Compound	System	Theory	Remark	Result
monoclinic HfO2(-111) hydroxylated to 2.3 bridged and 2.3 terminal OH groups/nm²	C atom (in C13H17Hf; bonded to 3 H and Hf) of the adsorbed product of the step O-H* + Hf(MeCp)2Me(OMe) → O-Hf(MeCp)2Me* + MeOH, at a coverage of 0.76/nm²	r²SCAN ΔSCF on r²SCAN+rVV10 geometries	not checked against measurements; the product may have lower forms	core-level C 1s binding-energy shift (relative to C bonded to 3 H and Hf in gaseous Hf(MeCp)2Me(OMe)) -0.11 eV; initial-state part of the C 1s shift (relative to C bonded to 3 H and Hf in gaseous Hf(MeCp)2Me(OMe)) 1.06 eV; final-state (screening) part of the C 1s shift (relative to C bonded to 3 H and Hf in gaseous Hf(MeCp)2Me(OMe)) -1.17 eV
pristine ruthenium (0001) substrate	C atom (bonded to O and 2 C, and to Ru of the surface; one of 2 alike) of intact adsorbed acetylacetone (enol), at a coverage of 0.99/nm²	r²SCAN ΔSCF on r²SCAN+rVV10 geometries	not checked against measurements	core-level C 1s binding-energy shift (relative to C bonded to O and 2 C in gaseous Hacac, 1.31, 1.38 and 1.49 Å from its heavy neighbours, after adding the adsorbate-free surface's work function) -1.84 eV; initial-state part of the C 1s shift (relative to C bonded to O and 2 C in gaseous Hacac, 1.31, 1.38 and 1.49 Å from its heavy neighbours, after adding the adsorbate-free surface's work function) 1.35 eV; final-state (screening) part of the C 1s shift (relative to C bonded to O and 2 C in gaseous Hacac, 1.31, 1.38 and 1.49 Å from its heavy neighbours, after adding the adsorbate-free surface's work function) -3.19 eV